DFT results

r2SCAN with HSE06 band edges predicts that a ScAu/Si(111) Schottky junction (remark: this method failed its lab check) has a barrier height ΦBn of 0.22 eV and a barrier height ΦBp of 0.90 eV.
r²SCAN gives B in the W matrix (T = 600 K) a ΔG_seg (bulk → GB) of -3.833 eV, a segregation energy at the most favorable site of -4.645 eV and a volume change per solute atom of 9.631 Å^3.